Calculated properties

Au3AgSn3 (R-3), Zn substituting for Ag, 1 in 4 by PET-OMat-S (machine-learned potential) → energy of substitution -0.02 eV
Al3Ru2 (I4/mmm), aluminum-site nickel (NiAl) (next to 9 Al and 5 Ru), 1 in 27 by r²SCAN → energy of substitution 1.79 eV